{"formula": "Y2Co17", "sg": "R-3m", "experiment": "Y2Co17 (Th2Ni17 type, P63/mmc): density 8.003 g/cm³ (X-ray density)", "xc": "r²SCAN", "density ρ [g/cm3]": 8.21, "energy relative to the most stable decomposition products [meV/atom]": 0, "E_coh per atom [eV per atom]": 4.73, "density of states at the Fermi energy [per eV per atom]": 0.89}
{"formula": "Dy3Ir3Ga8", "sg": "No. 71", "xc": "r²SCAN", "B0 [GPa]": 112}
{"formula": "Cu2MgSiSe3S", "sg": "No. 31", "xc": "r2SCAN+rVV10", "B0 [GPa]": 72}
{"formula": "ScCoSn", "sg": "Pnma", "case": "(101) surface", "xc": "r²SCAN", "adsorption energy of intact NH3 (r²SCAN) [eV]": -1.16}
{"formula": "In8Ga16Al6SnSiO48", "sg": "No. 5", "case": "spin-unpolarized", "xc": "r2SCANh", "formation energy per atom [eV per atom]": -2.21}
{"formula": "Ca2AlO3Cl", "sg": "No. 129", "xc": "an estimate of Eu²⁺'s light (r2SCAN+U ΔSCF and a learned potential's force constants)", "estimated ΔE_Stokes(Eu²⁺) [eV]": 0.31, "est. emission FWHM (Eu²⁺, 300 K) [meV]": 244}
{"formula": "La2Zn2O5", "sg": "No. 62", "xc": "HSE06", "average volume per atom [A^3/atom]": 13.9}
{"formula": "Er2Rh2Al", "sg": "Immm", "case": "(001) surface", "xc": "r²SCAN", "adsorption energy of intact CH4 (r²SCAN) [eV]": -0.13}